Simulation summary

Hg substituting for Al in MnIr3Al2 (P-3m1) (1 in 12) was studied in DFT (PBEsol), where its energy of substitution equals 3.6 eV.
A neutral V-on-Ru antisite in VRuCoGa (P4mm) (32-atom cell, from the pure elements) was studied in SOGGA11 (remark: doubtful: it includes the strain energy of another functional's geometry), where its defect formation enthalpy ΔHf equals 0.3 eV.
Within DFT-LDA, Bi on the Sn site (Bi_Sn) in monoclinic Na₂CoSnO₄ (P2/m) (1 in 4) (remark: doubtful: it includes the strain energy of another functional's geometry) is found to have an energy of substitution of 2.3 eV.
Within r2SCAN meta-GGA, tetragonal YRhBi₂ (100) (P4/nmm) (9.0 Å film) is found to have an average distance from each atom to its closest neighbor of 2.838 Å, a film thickness measured between the outermost atomic centers of 8.151 Å and a minimum distance between any two atoms of 2.709 Å.
Within r2SCAN+D3(BJ)-ATM, orthorhombic SrTeO₄ (001) (Pbcn) (7.6 Å film) is found to have an ionization potential (IP) of 6.8 eV.
Al substituting for Sn (next to 3 Se and 3 Te) in Pb5Sn2Se2Te5 (Cm) (1 in 6) was studied in SevenNet-0 (machine-learned potential), where its energy of substitution equals 0.0 eV.
Within DFT-LDA, a neutral vacant Mo site (Va_Mo) (site 1 of 3) in orthorhombic Mo₅RuIrAl (Pmm2) (32-atom cell) is found to have an average DOS within approximately ±0.4 eV of the Fermi level of 0.775 states/eV per atom.
Within r2SCAN meta-GGA, Ta5MoIr6 (Pm) is found to have an average distance from Mo to its 12 nearest neighbors of 2.796 Å and an average distance from Ta to its 12 nearest neighbors of 2.822 Å.